First-principles data

We ran r²SCAN on Cu2PdSnSe4 (space group I-42m, #121) and found that its absorption cross section per unit volume of a small sphere in water from 400 to 700 nm is 21 μm²/μm³ and its absorption cross section per unit volume of a small sphere in water from 700 to 1350 nm is 15 μm²/μm³. When SrMgSn (space group P-62m, #189) is calculated with r²SCAN, the absorption cross section per unit volume of a small sphere in water from 400 to 700 nm is 13 μm²/μm³ and the absorption cross section per unit volume of a small sphere in water from 700 to 1350 nm is 1.2 μm²/μm³. When MgSc2Nb3N6 (space group C2/m) is calculated with r²SCAN, the absorption cross section per unit volume of a small sphere in water from 400 to 700 nm is 26 μm²/μm³ and the absorption cross section per unit volume of a small sphere in water from 700 to 1350 nm is 4.7 μm²/μm³. When BaInGe (space group P3m1, #156) is calculated with r²SCAN, the absorption cross section per unit volume of a small sphere in water from 400 to 700 nm is 13 μm²/μm³ and the absorption cross section per unit volume of a small sphere in water from 700 to 1350 nm is 5.4 μm²/μm³.